Q: What does HSE06 ΔSCF on r2SCAN+rVV10 geometries give for a surface O atom (bonded to 3 Ga; 0.1 Å above the adsorbate-free surface's top heavy atom) beside intact adsorbed acetylacetone (enol) on clean β-Ga2O3(010) surface (surface coverage 0.73 nm⁻²) (remark: its lab check passed, but had no case like this; the surface is metastable, as it has a lower form; at best metastable, as a reacted form is lower; a bond of the surface opens)?
A: The O 1s binding energy (referenced to the vacuum level of the adsorbate-free surface, calibrated to one measured line) is 536.38 eV and the O 1s core-level shift with respect to the substrate line is 0.09 eV.

Task: estimate the r2SCAN ΔSCF on r2SCAN+rVV10 geometries result for a surface O atom (bonded to H and Si, and to Zn of the adsorbate; donating an H bond to O; 1.2 Å below the adsorbate-free surface's top heavy atom) beside the adsorbed product of the step O-H* + O-ZnMe* → (O)2Zn* + CH4 (earlier: ZnMe2 binds at O-H and loses Me as CH4) on OH-terminated amorphous SiO2 (4.1 OH nm⁻²) (surface coverage 0.69 nm⁻²) (remark: its lab check passed, but had no case like this; one small patch, and a learned potential made the glass; the surface is metastable, as it has a lower form; the product may have lower forms).
Answer: O 1s binding energy (referenced to the vacuum level of the adsorbate-free surface, calibrated to one measured line) 538.63 eV, O 1s core-level shift with respect to the substrate line 0.43 eV, O 1s BE shift from the substrate line (initial-state part only) 0.28 eV and O 1s final-state shift vs. the substrate line 0.15 eV

Q: What does PBEsol ΔSCF on r2SCAN+rVV10 geometries give for an O atom (in C6H18N3O3Ti; bonded to 2 O) of the adsorbed product of the step O-Ti(NMe2)3* + O3 → O-Ti(NMe2)2(NMeCH2-OOOH)* (earlier: Ti(NMe2)4 binds at O-H and loses NMe2 as HNMe2) on TiO2(001) (anatase, hydroxylated, terminal OH at 4.7 nm⁻²) (surface coverage 0.78 nm⁻²) (remark: its lab check passed, but had no case like this; the real surface's full reconstruction is left out; the product may have lower forms; less sure, as electrons probably drifted into a level that the hole pulls down)?
A: The O 1s binding energy (referenced to the vacuum level of the adsorbate-free surface, calibrated to one measured line) is 540.18 eV and the O 1s core-level shift with respect to the substrate line is 4.49 eV.

Q: What does PBEsol ΔSCF on r2SCAN+rVV10 geometries give for an O atom (bonded to H and O; accepting an H bond from N, donating an H bond to O) of intact adsorbed H2O2 on amine-functionalized monoclinic HfO2(001) bearing 3.8 bridging NH2 and 3.8 bridging OH groups per square nanometer (surface coverage 0.95 nm⁻²) (remark: its lab check passed, but had no case like this; the surface is metastable, as it has a lower form; less sure, as electrons probably drifted into a level that the hole pulls down)?
A: The O 1s binding energy (referenced to the vacuum level of the adsorbate-free surface, calibrated to one measured line) is 537.65 eV and the O 1s core-level shift with respect to the substrate line is 2.84 eV.

Task: estimate the HSE06 ΔSCF on r2SCAN+rVV10 geometries result for an O atom (in OH; bonded to H, and to S of the surface; accepting an H bond from S, donating an H bond to S) of reacted atomic O (turned into OH (with H from the slab, on S)) on zinc-blende ZnS(110) with as many H2S as top-layer Zn, one in three dissociated to SH and H (surface coverage 0.82 nm⁻²) (remark: its lab check passed, but had no case like this; the surface is metastable, as it has a lower form; other products may be lower; less sure, as electrons probably drifted into a level that the hole pulls down).
Answer: O 1s binding energy (referenced to the vacuum level of the adsorbate-free surface, calibrated to one measured line) 537.71 eV

Task: estimate the PBEsol ΔSCF on r2SCAN+rVV10 geometries result for a surface O atom (bonded to Zr, and to Zr of the adsorbate; 0.3 Å above the adsorbate-free surface's top heavy atom) beside the adsorbed product of the step O-H* + (O)2Zr(C5H5)(NMe2)* → (O)3Zr(C5H5)* + HNMe2 (earlier: ZrCp(NMe2)3 binds at O-H and loses NMe2 as HNMe2, then the grafted group loses NMe2 as HNMe2 to another O-H) on hydroxyl-covered monoclinic ZrO2(-111) with a bridging OH density of 4.5 × 10¹⁴ cm⁻² (surface coverage 0.75 nm⁻²) (remark: its lab check passed, but had no case like this; the product may have lower forms).
Answer: O 1s binding energy (referenced to the vacuum level of the adsorbate-free surface, calibrated to one measured line) 534.38 eV and O 1s core-level shift with respect to the substrate line -0.45 eV

Task: estimate the PBEsol ΔSCF on r2SCAN+rVV10 geometries result for a surface O atom (bonded to 3 Al; 2.5 Å below the adsorbate-free surface's top heavy atom; one of 2 alike) beside intact adsorbed acetic acid on OH-terminated α-Al2O3(1-102) with terminal and bridging OH densities of 4.1 and 4.1 nm⁻², respectively (surface coverage 0.82 nm⁻²) (remark: a bond of the surface opens).
Answer: O 1s binding energy (referenced to the vacuum level of the adsorbate-free surface, calibrated to one measured line) 534.96 eV and O 1s core-level shift with respect to the substrate line -0.91 eV

Q: What does PBEsol ΔSCF on r2SCAN+rVV10 geometries give for a surface O atom (bonded to Si, and to W of the adsorbate; 0.1 Å below the adsorbate-free surface's top heavy atom) beside the adsorbed product of the step O-H* + WF6 → O-WF5* + HF on OH/H-terminated Si0.5Ge0.5(100) (OH on Si and H on Ge of each dimer, alternating sides along the row) (surface coverage 0.82 nm⁻²) (remark: its lab check passed, but had no case like this; one random arrangement of the alloy; the product may have lower forms; less sure, as electrons probably drifted into a level that the hole pulls down)?
A: The O 1s binding energy (referenced to the vacuum level of the adsorbate-free surface, calibrated to one measured line) is 536.45 eV.

Task: estimate the HSE06 ΔSCF on r2SCAN+rVV10 geometries result for a surface O atom (bonded to H and Si, and to B of the adsorbate; donating an H bond to O; level with the adsorbate-free surface's top heavy atom) beside intact adsorbed BMe3 on Si(100)-(2×1) with every dimer capped by one OH and one H, the OH groups aligned on one side of the row (surface coverage 0.85 nm⁻²) (remark: its lab check passed, but had no case like this; the surface is metastable, as it has a lower form).
Answer: O 1s binding energy (referenced to the vacuum level of the adsorbate-free surface, calibrated to one measured line) 537.11 eV

Q: What does PBEsol ΔSCF on r2SCAN+rVV10 geometries give for a surface O atom (bonded to Zn, and to C of the adsorbate; accepting an H bond from O; 0.7 Å above the adsorbate-free surface's top heavy atom) beside intact adsorbed Mo(CO)6 on hydroxylated wz-ZnO(0001) (5.6 μ-OH nm⁻²) (surface coverage 0.92 nm⁻²) (remark: its lab check passed, but had no case like this; the slab has an unscreened polarization field; the slab's own field lowers the top's lines by roughly 0.2 eV against the substrate's; a bond of the surface opens)?
A: The O 1s binding energy (referenced to the vacuum level of the adsorbate-free surface, calibrated to one measured line) is 534.45 eV and the O 1s core-level shift with respect to the substrate line is 0.93 eV.

Task: estimate the PBEsol ΔSCF on r2SCAN geometries result for an O atom (bonded to 1 Si at 1.62 Å and 1 Ti at 1.88 Å with an angle of 95°; bonded to the added Ti; 4.0 Å into the amorphous SiO2 from the electrode's outer plane) at Ti on Si's site (2.1 Å into the amorphous SiO2 from the electrode's outer plane) in a stack of a-SiO2 between two TiN(001) contacts (1.7 extra O/nm²) (remark: atoms' shifts narrowly missed their lab check; one small model of the interface; the oxide's binding energies are probably too high).
Answer: O 1s BE (vs. EF, calibrated to one measured line) 530.55 eV

Task: estimate the PBEsol ΔSCF on r2SCAN+rVV10 geometries result for an O atom (bonded to H and C) of intact adsorbed acetic acid on bare Pd(111) (coverage 0.95 per nm²).
Answer: O 1s binding energy (referenced to the Fermi level, calibrated to one measured line) 532.86 eV